{"formula": "K2AgSbO4", "sg": "I-4", "case": "under biaxial strain of +2% in the (001) plane, other dimensions fixed", "xc": "vdW-DF3-opt2", "strain energy per atom [meV/atom]": 4.328, "⟨σ_∥⟩ (tension positive) [GPa]": 2.076}
{"formula": "ordered Cd0.8Hg0.2S0.6Te0.4", "sg": "R3m", "case": "+2.25% shear, axes [11-20] and [1-100]", "xc": "PET-OMat-S (machine-learned potential)", "strain energy per atom [meV/atom]": 0.809, "shear stress [GPa]": 0.381}